At the optB88-vdW//r2SCAN+rVV10 level, the reaction MoO2Cl2 → MoOCl2(H)* + O* (in which the surface's Si-Ge bond parts, with what it took from the surface in brackets) at a full inhibitor layer of (dimethylamino)trimethylsilane (bound by SiMe3(NMe2) + H* → SiC3H9* + C2H7N; 3.3 per nm²), less one molecule per cell, on Si0.5Ge0.5(100) terminated with OH on the Si atom and H on the Ge atom of every dimer, on alternate sides of the row (surface cell area 1.22 nm²) (remark: not checked against measurements; one random arrangement of the alloy; other bonds change too) shows a reaction energy (from the separated reactants to the adsorbed products) of -1.06 eV.
According to optB88-vdW//r2SCAN+rVV10, the reaction O-H* + MoF6 → O-MoF5* + HF (with that O pulled off the surface) on m-HfO2(-111) with surface hydroxyls present as bridging OH (2.3 nm⁻²) and terminal OH (2.3 nm⁻²) (surface cell area 1.31 nm²) (remark: not checked against measurements; the gaseous product is hardly bound there) has a reaction energy (from the separated reactants to the adsorbed products) of -1.87 eV.
According to transition-state theory on optB88-vdW//r2SCAN+rVV10, MoO2Cl2 adsorbed on a full inhibitor layer of butanethiol (bound by BuSH + NH2* → C4H9S* + NH3; 3.4 per nm²), less one molecule per cell, on (2×1)-reconstructed Si(100) with each dimer capped by one NH2 and one H (NH2 groups all on the same side of the row) (1.18 nm² slab cell, gas phase at 10 Pa) (remark: not checked against measurements; with estimated vibrations) has a log10 of the equilibrium fractional coverage by the intact molecule, ignoring reactions (400 °C) of -2.9.
At the r2SCAN+rVV10 level, the reaction Mn(iPr-amd)2 → C16H33MnN4* + H* (by C-H scission; Mn(iPr-amd)2 = bis(N,N'-diisopropylacetamidinato)manganese) on bare Cu(111) (1.48 nm² cell) (remark: crowded by its periodic images) shows a C-H distance at the transition state (a bond that the reaction breaks) of 1.68 Å and a lower bound on the transition state's imaginary frequency of 789 cm-1.
According to optB88-vdW//r2SCAN+rVV10, the reaction [C3H4F3S]* + MoCl5 → Cl* + [C3H4F3S]MoCl4 at a full inhibitor layer of CF3C2H4SH (bound by CF3C2H4SH → C3H4SF3* + ½ H2; 5.6 per nm²), less one molecule per cell, on pristine (100) surface of TiN (surface cell area 1.78 nm²) (remark: not checked against measurements; other bonds change too) has a reaction energy (from the separated reactants to the separated products) of -0.03 eV.
According to transition-state theory on optB88-vdW//r2SCAN+rVV10, the reaction [C4H9O3P]H* + MoF6 → [C4H9O3P]MoF5* + HF at a full inhibitor layer of butylphosphonic acid (bound by BuPO3H2 → PC4H10O3* + ½ H2; 5.9 per nm²), less one molecule per cell, on clean Mo(110) surface (1.54 nm² slab cell, gas phase at 10 Pa) (remark: not checked against measurements; each molecule is taken to wait as the bound ion; from a constrained structure, not a true saddle; the reference layer relaxed to a lower form; the top may be a constrained point on the way into the layer; with estimated vibrations) has a log10 of the reaction probability per collision (400 °C) of -1.6.
At the transition-state theory on r2SCAN+rVV10 level, the reaction Y(MeCp)3 → C18H20Y* + H* (by C-H scission; Y(MeCp)3 = tris(methylcyclopentadienyl)yttrium) on clean W(110) surface (1.13 nm² slab cell, gas phase at 10 Pa) (remark: this method missed its lab check on sticking probabilities; crowded by its periodic images; the adsorbed molecule has a nearly broken bond) shows a log10 of the net rate per site in s⁻¹, ignoring competing reactions (150 °C) of 4.2, a log10 of the net rate per site in s⁻¹, ignoring competing reactions (250 °C) of 4.1, a log10 of the net rate per site in s⁻¹, ignoring competing reactions (350 °C) of 4.1 and a log10 of the net rate per site in s⁻¹, ignoring competing reactions (450 °C) of 4.0.
At the transition-state theory on optB88-vdW//r2SCAN+rVV10 level, the reaction O-H* + RuCp2 → O-Ru(C5H5)* + CpH (RuCp2 = bis(cyclopentadienyl)ruthenium) on dried non-crystalline SiO2 featuring exposed, strained Si sites and free OH groups at an areal density of 1.4 nm⁻² (1.45 nm² slab cell, gas phase at 10 Pa) (remark: r2SCAN+rVV10 missed its lab check on sticking probabilities; one patch of a glass that a learned potential made; the slab has a lower form) shows a log10 of the net rate per site in s⁻¹, ignoring competing reactions (150 °C) of -14.2, a log10 of the net rate per site in s⁻¹, ignoring competing reactions (250 °C) of -10.5, a log10 of the net rate per site in s⁻¹, ignoring competing reactions (350 °C) of -8.1 and a log10 of the net rate per site in s⁻¹, ignoring competing reactions (450 °C) of -6.5.
At the rev-vdW-DF2//r2SCAN+rVV10 level, the reaction MoCl5 → MoCl4* + Cl* at a full inhibitor layer of (dimethylamino)trimethylsilane (bound by SiMe3(NMe2) → SiC5H14N* + ½ H2; 2.2 per nm²), less one molecule per cell, on clean Ru(10-10) surface (surface cell area 0.92 nm²) (remark: not checked against measurements; its electronic state is in doubt; r2SCAN+rVV10's magnetism here may be an artefact) shows a transition-state energy (relative to the separated reactants) of -5.53 eV, an activation barrier (from the adsorbed state) of 0.47 eV, a shift of the transition-state energy by the inhibitor (inhibited less uninhibited surface, each at its best site) of 1.21 eV and a reaction energy (from the separated reactants to the adsorbed products) of -6.13 eV.
According to transition-state theory on HSE06-D3(BJ)//r2SCAN+rVV10, the reaction Ru(EtCp)* + H2 → RuH(EtCp)* + H* (with that H on an atom that held the fragment) on β-Si3N4(0001) with 6.0 OH and 6.0 NH per nm², carrying the product of O-H* + Ru(EtCp)(NC4H4) → O-Ru(EtCp)* + pyrrole (1.50 nm² slab cell, gas phase at 10 Pa) (remark: not checked against measurements; the slab has a lower form) has a Arrhenius activation energy of the reaction from the adsorbed state (250 °C) of 1.03 eV, a log10 of the rate constant of the reaction from the adsorbed state in s⁻¹ (250 °C) of 3.0, a log10 of the reverse rate constant in s⁻¹ (250 °C) of 8.1 and a log10 of the forward rate per site in s⁻¹, ignoring the reverse reaction (250 °C) of -1.9.
At the r2SCAN+rVV10 level, H2 adsorbed on amorphous MoO3 with 4.1 OH per nm² (a model of molybdenum's native oxide), carrying the product of O-H* + MoO2Br2 → O-MoO2Br* + HBr (1.46 nm² cell) (remark: one patch of a glass that a learned potential made; the precursor's own reaction is doubtful) shows a shortest distance from the molecule's H to the surface's O of 2.71 Å and a net Bader charge of the adsorbed molecule of 0.01 e.
According to rev-vdW-DF2//r2SCAN+rVV10, the reaction [C2H5O]* + MoCl5 → Cl* + [C2H5O]MoCl4* at a full inhibitor layer of ethanol (bound by EtOH → C2H5O* + ½ H2; 5.4 per nm²), less one molecule per cell, on bare Co(0001) (1.47 nm² cell) (remark: not checked against measurements; the reference layer relaxed to a lower form) has a reaction energy (from the separated reactants to the separated products) of -0.66 eV.